Calculated properties

Crystal & Theory & Surface energy γ (RPA) [J m⁻²] \\
\hline
D022 Ni3Ta & RPA on RPBE's orbitals, for r2SCAN's lowest face & 2.73 \\